At the r²SCAN level, Gd₂Sn₂O₇ (Fd3̄m) shows a highest lattice vibrational frequency of 752 cm^-1, a centroid of the phonon DOS of 337 cm^-1, a Debye characteristic temperature from the first moment of the phonon spectrum of 647 K, a largest gap in the phonon spectrum of 33 cm^-1, an E_ZPE of 62.7 meV/atom and a mass-specific isochoric heat capacity at 298 K of 0.324 kJ/(kg K).
According to r2SCAN+rVV10, Tl₂CaO₂ (R3̄m) has a highest lattice vibrational frequency of 505 cm^-1, a highest LO phonon frequency at Γ of 504 cm^-1, a centroid of the phonon DOS of 195 cm^-1, a Debye characteristic temperature from the first moment of the phonon spectrum of 375 K, a largest gap in the phonon spectrum of 0 cm^-1 and an E_ZPE of 36.3 meV/atom.
According to r²SCAN, Ba₂Nb₂O₇ (Cmc2₁) has a highest lattice vibrational frequency of 878 cm^-1, a highest LO phonon frequency at Γ of 874 cm^-1, a centroid of the phonon DOS of 321 cm^-1, a Debye characteristic temperature from the first moment of the phonon spectrum of 617 K, a largest gap in the phonon spectrum of 24 cm^-1 and an E_ZPE of 59.8 meV/atom.
At the r2SCAN+rVV10 level, ordered Hg₀.₅Cd₀.₅Se (Cm) (remark: may be too low, without LO-TO splitting) shows a highest lattice vibrational frequency of 194 cm^-1.
According to r2SCAN+rVV10, TlCl₂ (I4₁/a) has a highest lattice vibrational frequency of 295 cm^-1, a highest LO phonon frequency at Γ of 295 cm^-1, a centroid of the phonon DOS of 115 cm^-1, a Debye characteristic temperature from the first moment of the phonon spectrum of 220 K, a largest gap in the phonon spectrum of 119 cm^-1 and an E_ZPE of 21.3 meV/atom.
According to r²SCAN, BaInAlF₆ (P3m1) has a highest lattice vibrational frequency of 648 cm^-1, a highest LO phonon frequency at Γ of 648 cm^-1, a centroid of the phonon DOS of 253 cm^-1, a Debye characteristic temperature from the first moment of the phonon spectrum of 486 K, a largest gap in the phonon spectrum of 110 cm^-1 and an E_ZPE of 47.1 meV/atom.
At the r²SCAN level, RbBi(SCN)₄ (P2₁2₁2) shows a highest lattice vibrational frequency of 2107 cm^-1, a highest LO phonon frequency at Γ of 2107 cm^-1, a centroid of the phonon DOS of 448 cm^-1, a Debye characteristic temperature from the first moment of the phonon spectrum of 859 K, a largest gap in the phonon spectrum of 1146 cm^-1 and an E_ZPE of 83.3 meV/atom.
At the r2SCAN+rVV10 level, NiPSe₃ (C2/m) shows a highest lattice vibrational frequency of 499 cm^-1, a centroid of the phonon DOS of 194 cm^-1, a Debye characteristic temperature from the first moment of the phonon spectrum of 371 K, a largest gap in the phonon spectrum of 135 cm^-1, an E_ZPE of 36.0 meV/atom and a mass-specific isochoric heat capacity at 298 K of 0.348 kJ/(kg K).
At the r²SCAN level, Nb₅B₆ (Cmmm) shows a highest lattice vibrational frequency of 752 cm^-1, a centroid of the phonon DOS of 419 cm^-1, a Debye characteristic temperature from the first moment of the phonon spectrum of 803 K, a largest gap in the phonon spectrum of 148 cm^-1, an E_ZPE of 77.9 meV/atom and a mass-specific isochoric heat capacity at 298 K of 0.366 kJ/(kg K).
According to r²SCAN, Nb₂(PO₄)₃ (C2/c) (remark: may be too low, without LO-TO splitting) has a highest lattice vibrational frequency of 1112 cm^-1.
At the r²SCAN level, melilite-type Sr₂ZnGe₂OS₆ shows a highest lattice vibrational frequency of 703 cm^-1, a highest LO phonon frequency at Γ of 703 cm^-1, a centroid of the phonon DOS of 226 cm^-1, a Debye characteristic temperature from the first moment of the phonon spectrum of 433 K, a largest gap in the phonon spectrum of 190 cm^-1 and an E_ZPE of 42.0 meV/atom.
According to r²SCAN, Y₃BiO₇ (P1̄) has a highest lattice vibrational frequency of 686 cm^-1, a centroid of the phonon DOS of 321 cm^-1, a Debye characteristic temperature from the first moment of the phonon spectrum of 615 K, a largest gap in the phonon spectrum of 0 cm^-1, an E_ZPE of 59.7 meV/atom and a mass-specific isochoric heat capacity at 298 K of 0.374 kJ/(kg K).
At the r2SCAN+U level, CuCoGaO₄ (Imma) (remark: may be too low, without LO-TO splitting) shows a highest lattice vibrational frequency of 670 cm^-1.
According to r2SCAN+U, K₂MnCl₆ (Fm3̄m) has a highest lattice vibrational frequency of 373 cm^-1, a highest LO phonon frequency at Γ of 366 cm^-1, a centroid of the phonon DOS of 153 cm^-1, a Debye characteristic temperature from the first moment of the phonon spectrum of 294 K, a largest gap in the phonon spectrum of 41 cm^-1 and an E_ZPE of 28.5 meV/atom.
At the r²SCAN level, AgInS₂ (R3̄m) shows a highest lattice vibrational frequency of 393 cm^-1, a highest LO phonon frequency at Γ of 380 cm^-1, a centroid of the phonon DOS of 178 cm^-1, a Debye characteristic temperature from the first moment of the phonon spectrum of 341 K, a largest gap in the phonon spectrum of 49 cm^-1 and an E_ZPE of 33.0 meV/atom. In the lab, AgInS2 (chalcopyrite, I-42d) shows a Debye temperature of 201 K.
According to r2SCAN+U, SrZnVF₆ (P312) has a highest lattice vibrational frequency of 486 cm^-1, a highest LO phonon frequency at Γ of 486 cm^-1, a centroid of the phonon DOS of 247 cm^-1, a Debye characteristic temperature from the first moment of the phonon spectrum of 474 K, a largest gap in the phonon spectrum of 46 cm^-1 and an E_ZPE of 46.0 meV/atom.
According to r²SCAN, CoC2N4H2 (Pnnm) has a highest lattice vibrational frequency of 3460 cm^-1, a highest LO phonon frequency at Γ of 3460 cm^-1, a centroid of the phonon DOS of 836 cm^-1, a Debye characteristic temperature from the first moment of the phonon spectrum of 1604 K, a largest gap in the phonon spectrum of 1151 cm^-1 and an E_ZPE of 155.5 meV/atom.
According to r2SCAN+U, MnIn₂F₆ (P1̄) has a highest lattice vibrational frequency of 536 cm^-1, a highest LO phonon frequency at Γ of 536 cm^-1, a centroid of the phonon DOS of 225 cm^-1, a Debye characteristic temperature from the first moment of the phonon spectrum of 432 K, a largest gap in the phonon spectrum of 0 cm^-1 and an E_ZPE of 41.9 meV/atom.
At the r²SCAN level, CaPdIn (Pnma) shows a highest lattice vibrational frequency of 192 cm^-1, a centroid of the phonon DOS of 120 cm^-1, a Debye characteristic temperature from the first moment of the phonon spectrum of 231 K, a largest gap in the phonon spectrum of 0 cm^-1, an E_ZPE of 22.4 meV/atom and a mass-specific isochoric heat capacity at 298 K of 0.278 kJ/(kg K).
At the r²SCAN level, ordered Zr₀.₂₅Ti₀.₇₅N (Pm3̄m) shows a highest lattice vibrational frequency of 722 cm^-1, a centroid of the phonon DOS of 363 cm^-1, a Debye characteristic temperature from the first moment of the phonon spectrum of 696 K, a largest gap in the phonon spectrum of 145 cm^-1, an E_ZPE of 67.5 meV/atom and a mass-specific isochoric heat capacity at 298 K of 0.524 kJ/(kg K).
According to r²SCAN, Mg₃Ta₂O₈ (C2/c) has a highest lattice vibrational frequency of 851 cm^-1, a highest LO phonon frequency at Γ of 841 cm^-1, a centroid of the phonon DOS of 391 cm^-1, a Debye characteristic temperature from the first moment of the phonon spectrum of 751 K, a largest gap in the phonon spectrum of 0 cm^-1 and an E_ZPE of 72.8 meV/atom.
At the r2SCAN+rVV10 level, SrMo₂O₅(SeO₃)₂ (P1̄) shows a highest lattice vibrational frequency of 993 cm^-1, a highest LO phonon frequency at Γ of 991 cm^-1, a centroid of the phonon DOS of 380 cm^-1, a Debye characteristic temperature from the first moment of the phonon spectrum of 730 K, a largest gap in the phonon spectrum of 54 cm^-1 and an E_ZPE of 70.7 meV/atom.
At the r2SCAN+U level, Fe₃BO₆ (Pnma) shows a highest lattice vibrational frequency of 1077 cm^-1, a highest LO phonon frequency at Γ of 1065 cm^-1, a centroid of the phonon DOS of 447 cm^-1, a Debye characteristic temperature from the first moment of the phonon spectrum of 858 K, a largest gap in the phonon spectrum of 87 cm^-1 and an E_ZPE of 83.2 meV/atom.
At the r²SCAN level, post-aragonite BaCO₃ shows a highest lattice vibrational frequency of 1536 cm^-1, a highest LO phonon frequency at Γ of 1536 cm^-1, a centroid of the phonon DOS of 507 cm^-1, a Debye characteristic temperature from the first moment of the phonon spectrum of 972 K, a largest gap in the phonon spectrum of 409 cm^-1 and an E_ZPE of 94.2 meV/atom.